Calculations on trigonal WNbSeSTe2 [P3m1] (superlattice period 1 + 1) with LDA (remark: doubtful) yield a DOS near EF (about ±0.4 eV) of 0.468 states/eV per atom.
Calculations on rhombohedral HgCdSTe [R3m] with PET-MAD-S 1.6 (machine-learned potential) yield an isotropic shear modulus μ (Hill approximation) of 14.84 GPa, a polycrystalline Young's modulus (Hill) of 40.22 GPa, an elastic tensor component C11 of 68.88 GPa, an elastic tensor component C12 of 35.49 GPa, an elastic tensor component C13 of 32.22 GPa and an elastic tensor component C33 of 77.77 GPa.
Calculations on rhombohedral ordered SnS0.5Se0.5 [R-3m] with LDA yield a calculated band-gap energy of 0.0 eV.
Calculations on a sheet of MoS2 with PBE+D3(BJ) yield a unit-cell parameter a of 3.152 Å, an average distance from each atom to its closest neighbor of 2.403 Å and an out-of-plane distance between the outermost atoms of 3.137 Å.
With AM05, we obtain for orthorhombic HfSiO4 [Cmmm] a reciprocal of the direction-averaged inverse hole effective mass of 1.673 m₀.
With LDA, we obtain for a freestanding sheet of tungsten sulfide WS2 (double layer, interlayer rotation 180°, S at the W top site) a calculated minimum direct band gap of 1.866 eV.
Calculations on monoclinic Li2Rb2SeS [P21/m] (superlattice period 2 + 2) with PBE+D3(BJ) (remark: doubtful: it includes the strain energy of another functional's geometry) yield a ΔHf of -1.3 eV atom⁻¹.
With PBEsol, we obtain for tetragonal WGeSi [I4mm] a mean atomic volume of 14 Å³/atom.